| formula | system | method | remark | mean ICOHP in the starting surface of the silicon–silicon back bonds that remain intact, surface Si subsequently bonded to 1 added Br [eV] | bond-averaged ICOHP for intact back bonds from surface Si with 1 added Br to neighboring Si, after modification [eV] |
|---|---|---|---|---|---|
| Si(111), with one H on each top Si atom, after replacing 5.2 H per nm² by Br | 1.15 nm² cell | r²SCAN+rVV10 | from a provisional projection | -5.55 | -5.53 |